DFT results

compound  space group  system  method  remark  refraction index  Δn  experiment
NiTa2O6  P42/mnm  -  PBE  of the electrons alone, at long wavelengths  2.57  0.0696  -
KF  Fm-3m  on the r2SCAN structure  r2SCAN with independent particles and HSE06's gap, at long wavelengths  -  1.39  0.000  refractive index 1.361 (NaCl type, at 589 nm, 291 K)
fluorite CdF2  Fm-3m  r2SCAN-optimized structure  r2SCAN with independent particles and G0W0's gap, at long wavelengths  -  1.55  0.000  refractive index 1.57 (single crystal, at 1064 nm)
Sr(N3)2  Fddd  -  PBE0  of the electrons alone, at long wavelengths  1.66  0.355  -
CaTe2O5  P21/c  -  LDA  of the electrons alone, at long wavelengths  2.03  0.167  -
CdSnP2 chalcopyrite  -  geometry optimized at the r²SCAN-D4 level  r2SCAN  of the electrons alone, at long wavelengths  3.26  0.0452  refractive index 3.1 (chalcopyrite, at 1600 nm)
ZnMoO4  P-1  -  r2SCAN  of the electrons alone, at long wavelengths  1.88  0.0630  -
InBr  Cmcm  -  r2SCANh  of the electrons alone, at long wavelengths  2.53  0.238  -
dolomite CaMg(CO3)2  -  -  HSE06  of the electrons alone, at long wavelengths  1.60  0.163  refractive index 1.622 (dolomite, single crystal, at 589 nm, mean of principal indices), size of the birefringence 0.185 (dolomite, at 589 nm)
anglesite (PbSO4)  -  -  HSE06  of the electrons alone, at long wavelengths  1.81  0.0223  refractive index 1.88 (at 589 nm), size of the birefringence 0.017 (anglesite, at 589 nm, gamma minus alpha)
barite-type SrSO4  -  -  B3LYP  of the electrons alone, at long wavelengths  1.60  0.00825  refractive index 1.62 (celestite, at 589 nm, birefringent), size of the birefringence 0.009 (celestite, single crystal, at 589 nm)
BaGd2ZnO5  Pnma  -  revPBE+D3  of the electrons alone, at long wavelengths  2.19  0.0341  -